Calculated properties

[DFT (r2SCAN)] Pd2OF2 (space group #141): static dielectric constant = 6.2
[r²SCAN+U and HSE06] brannerite-type manganese(II) metavanadate (space group #12): static dielectric constant = 18.0
[DFT (r2SCAN)] CaPdSeO6 (space group #149): static dielectric constant = 10.4
[r²SCAN and HSE06] Sr6MnN5 (space group #193): static dielectric constant = 14.8
[DFT (r2SCAN)] Ca2LaSbO6 (space group #7): static dielectric constant = 18.2
[r²SCAN and r²SCAN+rVV10] Ag2ZnSnTe4 (space group #82): static dielectric constant = 13.3
[r²SCAN+rVV10 and HSE06] FeN2F2 (space group C2/m): static dielectric constant = 3.8
[DFT (r2SCAN)] Cu6SnWSe8 (space group #216): static dielectric constant = 10.6
[DFT (r2SCAN)] type-II clathrate elemental silicon: static dielectric constant = 9.3 [measured: Si (diamond structure, Fd-3m): static permittivity 11.9 (298 K)]
[r²SCAN+U and HSE06] Cs4Ni3F10 (space group #64): static dielectric constant = 6.7
[DFT (r2SCAN)] Lu6UO12 (space group R-3): static dielectric constant = 15.4
[r²SCAN and r²SCAN+rVV10] stannous oxide (space group #29): static dielectric constant = 11.6 [measured: SnO (tP4, P4/nmm): static permittivity 9.72]
[r²SCAN and HSE06] La5Ta2O12 (space group #12): static dielectric constant = 18.5
[r²SCAN and r²SCAN+rVV10] Zn2Sn2As3P (space group #5): static dielectric constant = 14.8
[DFT (r2SCAN)] Rb2Se2O7 (space group C2/c): static dielectric constant = 5.8
[DFT (r2SCAN)] layered perovskite dipotassium tetrafluorozincate: static dielectric constant = 7.2
[r²SCAN and r²SCAN+rVV10] NaI·2H2O (space group #2): static dielectric constant = 4.7
[r²SCAN+U and HSE06] Mg14NiAlO16 (space group #47): static dielectric constant = 20.3
[r²SCAN+U and HSE06] NiV2O6·4H2O (space group #15): static dielectric constant = 7.0
[DFT (r2SCAN)] Zn2PdO4 (space group #74): static dielectric constant = 12.1
[DFT (r2SCAN)] M'-type erbium orthotantalate: static dielectric constant = 16.0
[r²SCAN+rVV10 and HSE06] C4H6CuN8 (space group #14): static dielectric constant = 4.4
[r²SCAN and r²SCAN+rVV10] caesium tetrachloropalladate(II) (space group #123): static dielectric constant = 4.4
[r²SCAN+U and HSE06] CrVAsO6 (space group P42nm): static dielectric constant = 20.6